Simulation summary

O-site C with added H close to the a-Al2O3/a-InGaZn4O7 interface (within non-crystalline Al2O3, 0.3 Å from interface no. 1) was studied in DFT (r2SCAN) (remark: one site in one model; a metastable level in HSE06; includes a wider rearrangement of the stack; the same calculation in HSE06 missed its lab check), where its thermodynamic transition level ε(+4/+3) relative to the valence band maximum of amorphous InGaZn4O7 equals 0.09 eV.
Within HISS, O_i point defect near the interface of a-HfO2 on a-InGaZn4O7 (0.1 Å into amorphous InGaZn4O7 from interface 2, bonded to 2 O at charge +2 and to 1 Ga + 1 Hf + 1 Zn at charge -2) (remark: one site in one model; a metastable level in HSE06; not converged with the cell's size; the same calculation in HSE06 missed its lab check) is found to have a thermodynamic transition level ε(+1/-2) relative to the valence band maximum of amorphous InGaZn4O7 of 2.20 eV and a thermodynamic transition level ε(-1/-2) relative to the valence band maximum of amorphous InGaZn4O7 of 1.63 eV.